Calculated properties

Formula & Symmetry & System & Theory & Remark & Result \\
\hline
GaAlO$_{3}$ & Pna2$_{1}$ & - & r2SCAN meta-GGA & - & static dielectric constant ε$_{0}$ 13 \\
TlY2Pa3O12 & P-3m1 & (01-12) surface & r2SCAN meta-GGA & - & surface formation energy 0.9 J m⁻² \\
ditin(II) oxide sulfate & P-42$_{1}$c & - & DD-r2SCANH with spin-orbit coupling & - & calculated E$_{gap}$ 5.8 eV \\
V13S16 & P-1 & (001) surface & r2SCAN meta-GGA & - & ionization potential (IP) 5.2 eV \\
Mg$_{3}$Se$_{2}$S & Immm & - & G0W0 with spin-orbit coupling & - & calculated E$_{gap}$ 3.8 eV \\
LiSr$_{2}$AgSe$_{2}$F$_{2}$ & P-4m2 & - & HSE06 hybrid DFT & - & enthalpy of formation -2.4 eV/atom \\
GaBF4 & P213 & - & r2SCAN meta-GGA & - & ion-clamped dielectric constant (r²SCAN) 2.35 \\
(C$_{3}$AsN$_{3}$F$_{8}$)$_{3}$(C$_{3}$AsN$_{3}$IF$_{7}$) & P1 & (01-1) face & r2SCAN+rVV10 & - & surface formation energy 0.1 J m⁻² \\
(103) Li$_{2}$CuGa$_{4}$ surface & P4/mmm & - & r2SCAN meta-GGA & - & E$_{vac}$ − E$_{F}$ 4.1 eV \\
TmLu$_{3}$Al$_{8}$ & R3m & - & DFT (PBEsol) & 4f moments left out & net magnetic moment μ 0.0 μ_B/atom \\
(107) TiW$_{4}$ surface & I4/mmm & - & r2SCAN meta-GGA & - & surface formation energy 3.3 J m⁻² \\
MgTa2O6 & P321 & - & r2SCAN meta-GGA & - & theoretical density 7.76 g/cc; energy above the lowest-energy combination of other phases 36 meV atom⁻¹; E$_{coh}$ 6.93 eV/atom \\
MoFeSi & Cmcm & - & r2SCAN+rVV10 & - & bulk modulus K 246 GPa \\
(211) antiperovskite La$_{3}$AlC surface & - & - & r2SCAN+rVV10 & - & surface formation energy 1.0 J m⁻² \\
Pt2ZnAl & P21 & - & r2SCAN+rVV10 & - & theoretical density 13.91 g/cc; energy above the lowest-energy combination of other phases 69 meV atom⁻¹; E$_{coh}$ 5.22 eV/atom; DOS at E$_{F}$ 0.33 per eV per atom \\
ScIn2TaO6 & P312 & - & HSE06 hybrid DFT & - & calculated E$_{g}$^dir 4.19 eV; calculated band gap with SOC 3.81 eV \\
MgSi2B12 & Imma & - & r2SCAN meta-GGA & - & theoretical density 2.49 g/cc; energy above the lowest-energy combination of other phases 73 meV atom⁻¹; E$_{coh}$ 5.75 eV/atom \\
(100) SrMgCdP$_{2}$ surface & P2$_{1}$/c & - & r2SCAN meta-GGA & - & surface formation energy 0.7 J m⁻² \\
YAgPd$_{6}$O$_{8}$ & Pm-3 & - & r2SCAN meta-GGA & - & theoretical density 8.30 g/cc; energy above the lowest-energy combination of other phases 18 meV atom⁻¹; E$_{coh}$ 4.46 eV/atom \\
B1 magnesium monosulfide & - & - & HSE06 hybrid DFT & - & calculated E$_{gap}$ 3.8 eV \\
Sr$_{19}$Ga$_{2}$Sn$_{19}$O$_{40}$ & C2 & - & HSE06+D3 & - & calculated band gap with SOC 0.40 eV; theoretical density 5.02 g/cc; energy above the lowest-energy combination of other phases 241 meV atom⁻¹ \\
IrAg$_{27}$Al$_{4}$ & Pm-3m & - & r2SCAN meta-GGA & - & net magnetic moment μ 0.0 μ_B/atom \\
CaAl$_{2}$C$_{2}$ & P-3m1 & - & DD-r2SCANH & - & calculated E$_{gap}$ 1.8 eV \\
La$_{3}$Si$_{2}$ & P4/mbm & - & r2SCAN meta-GGA & - & enthalpy of formation -0.7 eV/atom \\
TaNbSnC & R-3m & - & r2SCAN meta-GGA & - & enthalpy of formation -0.4 eV/atom \\
(121) Ni$_{11}$Fe$_{2}$O$_{14}$ surface & P-1 & - & r2SCAN meta-GGA & - & surface formation energy 1.1 J m⁻² \\
CdZnPBr & I2$_{1}$2$_{1}$2$_{1}$ & - & DD-r2SCANH with spin-orbit coupling & - & calculated E$_{gap}$ 2.7 eV \\
TlBi$_{2}$In$_{3}$S$_{9}$ & P2$_{1}$/m & - & r2SCAN meta-GGA & - & shear modulus G 18 GPa; Young's modulus E 45 GPa \\
SrPbTe$_{2}$ & I4$_{1}$/amd & - & r2SCAN+rVV10 & - & theoretical density 6.39 g/cc; E$_{coh}$ 3.76 eV/atom \\
(10-11) YBe$_{2}$ surface & P6/mmm & - & r2SCAN meta-GGA & - & surface formation energy 1.0 J m⁻² \\
NiPt3Si4 & P21/m & interstitial H & DFT (PBEsol) & - & single-atom hydrogen binding energy in the host -1.05 eV; volume change on inserting one H atom 3.9 Å³; Δμ$_{tot}$ of the cell upon incorporation of a single H atom 0.00 Bohr magnetons \\
NaLi2As & Fm-3m & - & r2SCAN+rVV10 & - & cell volume per atom 16 A^3/atom \\